{"formula": "SiHMe3 adsorbed on bare GaN(10-10)", "case": "coverage 1.01 per nm², reacted: split into SiC2H7 (on N) and CH3 (on Ga), 1 Si-C bond opened", "xc": "ωB97M-V//r²SCAN+rVV10", "remark": "not checked against measurements; other products may be lower", "energy of reactive adsorption from the gas phase, negative for exothermic adsorption [eV]": -2.84}
{"formula": "a-InGaO (In:Ga = 2:1)", "case": "In atom (bonded to 6 O; 2.76 Å from the defect) at interstitial H (charge +1; as a hydroxyl; nearest metals In at 2.6 Å, Ga at 2.6 Å, In at 2.7 Å, In at 2.8 Å and In at 3.5 Å)", "xc": "LAK on r²SCAN geometries", "remark": "such values missed their lab check, which had only other elements; a learned potential made the glass", "C_Q (e²qQ/h) of ¹¹⁵In [MHz]": 190}
{"formula": "amorphous Ga-Zn oxide (Ga:Zn = 1:5)", "case": "H atom (neighbours Zn at 1.67 Å (which has 2 O), Ga at 1.79 Å (4 O); nearest O at 2.55 and 2.56 Å) at an O vacancy with one H 2.5 Å away (charge -1; as H on metal; the missing O was bonded to 1 Ga and 3 Zn; the metals nearest to the vacant site are Ga at 1.6 Å, Zn at 1.6 Å, Zn at 1.7 Å, Zn at 2.5 Å and Ga at 3.2 Å)", "xc": "LAK on r²SCAN geometries", "remark": "such values missed their lab check, which had only other elements; a learned potential made the glass; metals trap two of the electrons, and in HSE06 such forms are almost never as stable as charge +1", "NQCC C_Q for ²H [MHz]": 0.071, "quadrupole asymmetry parameter η": 0.24}
{"formula": "a-GaZnO (Ga:Zn = 5:1)", "case": "O atom (of a hydroxyl; neighbours Ga at 2.03 Å (which has 4 O), Ga at 2.10 Å (5 O), Zn at 2.36 Å (5 O); H at 0.981 Å; 0.98 Å from the defect) at interstitial H (charge +1; as a hydroxyl; nearest metals Ga at 2.4 Å, Ga at 2.4 Å, Ga at 2.5 Å, Ga at 2.9 Å and Zn at 3.1 Å), 1 eV broadening, energies calibrated against the measured ZnO peak", "xc": "r²SCAN with half a core hole", "remark": "such values missed their lab check; a learned potential made the glass", "O K-edge absorption onset at a cross section of 0.25 Mb [eV]": 533.69, "center of gravity of the O K-edge absorption from 528 to 548 eV [eV]": 540.00, "O K-edge NEXAFS peak position (1st of 2) [eV]": 536.1, "O K-edge NEXAFS peak energy (2nd peak out of 2) [eV]": 539.8}
{"formula": "reaction TiCpCl3* → TiCpCl2* + Cl* on Si-terminated C54-TiSi2(111) precovered with 3.3 (Cp) per nm²", "case": "1.82 nm² of surface per periodic cell", "xc": "harmonic transition-state theory on rev-vdW-DF2", "remark": "this method missed its lab check on clean surfaces' barriers; only an estimate, as no saddle converged; may be too fast, as any rise to the separated fragments isn't counted", "log10 k_fwd (s⁻¹) at 200 °C": 0.8, "log10 k_fwd (s⁻¹) at 300 °C": 2.9, "log10 k_fwd (s⁻¹) at 400 °C": 4.4, "log10 of the reactive sticking coefficient at 300 °C, neglecting site blocking by the layer": -9.1}
{"formula": "clean Ir(111) surface", "case": "etch step CH3Cl(g) → CH3 (on 1 Ir) + Cl (on 3 Ir) (CH3Cl breaking its C-Cl bond), simulation cell with a 1.02 nm² cross-section parallel to the surface", "xc": "r²SCAN+rVV10", "remark": "not checked against measurements; a lower path may exist", "activation energy E_a, referenced to the adsorbed state [eV]": 1.27, "apparent activation barrier relative to the separated reactants [eV]": 0.58, "energy barrier for the back reaction [eV]": 2.23, "overall energy barrier (largest energy rise from any state to any later state) [eV]": 1.27}
{"formula": "clean Cu2O(111)", "case": "surface Cu atom (bonded to O; 3.0 Å below the adsorbate-free surface's top heavy atom; one of 3 alike) beside reacted GaEt3 (split into C4H10Ga (on O) and C2H5CuO (with CuO from the slab, with no bond to the surface)), adsorption density 0.81 nm⁻²", "xc": "r²SCAN ΔSCF on r²SCAN+rVV10 geometries", "remark": "its lab check passed, but had no case like this; another termination may be more stable; the surface is metastable, as it has a lower form; includes a rearrangement of the slab; other products may be lower; less sure for a transition metal in a compound", "copper 2p3/2 core-electron binding energy shift (ΔCEBE) from the same level in the substrate [eV]": -0.04, "Cu 2p3/2 BE shift from the substrate line (initial-state part only) [eV]": -0.16, "final-state relaxation term in BE(Cu 2p3/2) − BE(substrate Cu 2p3/2) [eV]": 0.12}
{"formula": "N2 adsorbed on the clean β-Si3N4(0001) surface", "case": "undissociated, 0.67 molecules/nm²", "xc": "r²SCAN+rVV10", "remark": "the surface is metastable, as it has a lower form", "Bader charge on the adsorbate (net, positive for electron loss) [e]": -0.06, "vacuum level shift upon adsorption [eV]": -0.34}
{"formula": "amorphous In-Ga oxide (In:Ga = 1:1)", "case": "Ga atom (bonded to 4 O; 2.75 Å from the defect) at interstitial H (charge -1; as a hydroxyl; nearest metals In at 2.4 Å, Ga at 2.4 Å, Ga at 2.5 Å, Ga at 2.8 Å and Ga at 3.1 Å)", "xc": "HSE06 on r²SCAN geometries", "remark": "such values missed their lab check; a learned potential made the glass; it may ionize in a larger cell; metals trap two of the electrons, and in HSE06 such forms are almost never as stable as charge +1", "⁷¹Ga quadrupole coupling constant (C_Q) [MHz]": 24.1}
{"formula": "zinc selenide", "case": "selenium-site carbon, charge state -2, free-carrier scattering neglected, defect concentration 1 × 10²⁰ cm⁻³", "xc": "PBEsol (partly with r²SCAN force constants) + T-matrix and Boltzmann transport", "remark": "the same calculation in r2SCAN missed its lab check on dopants that give free carriers", "κ_lat at 300 K with the defects modeled as pure mass disorder [W m⁻¹ K⁻¹]": 16.7}
{"formula": "4H-silicon carbide", "sg": "P63mc, No. 186", "case": "defect pair of silicon-site titanium and a hydrogen interstitial, at the k site of Si, total magnetic moment 0 μ_B for q = +1 and 1 μ_B for q = 0", "xc": "r2SCAN", "remark": "one charge is never the lowest (negative U); one vibration describes it poorly; such values missed their lab check", "S (q = +1, from the q = 0 geometry)": 13, "effective phonon frequency ħΩ for charge state +1 in the +1/0 configuration coordinate diagram [meV]": 42, "S (q = 0, from the q = +1 geometry)": 13, "effective phonon frequency ħΩ for charge state 0 in the +1/0 configuration coordinate diagram [meV]": 36, "free-to-bound emission linewidth at 0 K (hole capture in charge state 0) [eV]": 0.28}
{"formula": "solid Fe(C15H23Si2)2 (C15H23Si2 has SMILES C[Si](C)(C)c1cc([Si](C)(C)C)[c-]2ccccc12)", "case": "molecular crystal, space group P21/c, Z = 4 in the primitive cell", "xc": "r²SCAN+rVV10//rev-vdW-DF2", "remark": "the same calculation in rev-vdW-DF2 missed its lab check on differences between like compounds", "static sublimation energy without vibrational contributions [kJ/mol]": 152.9, "ΔH_sub(298 K) estimated as ΔE_static − 2RT [kJ/mol]": 148.0}
{"formula": "the aqueous cleavage of the Si-C bond of Si(OH)2-CH2 in the ring Si(OH)2CH2(SiH2CH2)2 (a cluster model of SiC or SiCO) by HF", "case": "3 further explicit waters, etchant at 1 mol/L, associative path", "xc": "ωB97M-V/SMD//B3LYP-D4", "remark": "this method missed its lab check; the change with temperature is unreliable; a lower path may exist", "effective activation Gibbs energy at 80 °C (maximum rise above the lowest preceding minimum, reactants included) [kJ/mol]": 180.2, "log10 of the Eyring rate constant per bond (s⁻¹) at 80 °C and 1 M etchant": -13.8}
{"formula": "SiH3(NiPr2) adsorbed on bare Pd(111)", "case": "coverage 0.95 per nm², reacted: split into SiC6H14N (on Pd) and 3 × H (on Pd), 3 Si-H bonds opened", "xc": "vdW-DF2", "remark": "the same calculation in r2SCAN+rVV10 missed its lab check; other products may be lower", "energy of reactive adsorption from the gas phase, negative for exothermic adsorption [eV]": -2.61}
{"formula": "ferroelectric Pca2_1 ZrO2(001) film sandwiched between W(110) electrodes under short-circuit conditions", "case": "8 cation planes thick, bcc W strained to fit the film, abrupt single-domain model, polarization counted from cubic fluorite, with 1/2 O removed for each outermost cation at its top interface, polarized away from the top interface", "xc": "LDA on r²SCAN+rVV10 geometries", "remark": "not checked against measurements; includes any change in the interface's reconstruction", "uncorrected reaction energy for oxygen loss from the stoichiometric interface, referred to O2 at 0 K [eV per O removed]": 4.60}
{"formula": "cubic Mg3CdTe4", "sg": "P-43m, No. 215", "case": "cadmium-site chromium, ordered alloy", "xc": "r²SCAN+rVV10", "nearest-neighbour Cr–Te distance, charge state +1 [Å]": 2.67, "Cr off-site displacement, q = +1 [Å]": 0.09}